Calculated properties

LDA on r²SCAN+rVV10 geometries gives an unsupported 6-cation-layer (001) slab cleaved from ferroelectric o-HfO2 (Pca21) (unpassivated film, in-plane lattice biaxially strained by -1.5%, c is the polar axis, surface names follow its pre-relaxation polarization) (remark: not checked against measurements) an excess energy of the equally strained parent bulk over the zero-strain bulk monoclinic polymorph (P21/c) of 49.7 meV per cation. PBEsol on r²SCAN+rVV10 geometries gives a substrate-free ZrO2 film 6 cation layers thick, cut parallel to the (001) plane of the tetragonal P42/nmc crystal (clean surfaces, biaxial strain ε = +1.5%, indices of the 3.6 × 3.6 × 5.2 Å bulk cell) (remark: not checked against measurements) an excess energy of the equally strained parent bulk over the zero-strain bulk monoclinic polymorph (P21/c) of 113.8 meV per cation.